compound  symmetry  case  theory  κL along a in a single 100 nm grain [W/m-K]  lattice thermal conductivity κL of an individual 100 nm crystallite along the b axis [W/m-K]  lattice thermal conductivity along the c axis within a single 100 nm grain [W/m-K]
SrInF5  C2/c  at 300 K  r2SCAN  2.3  1.5  2.1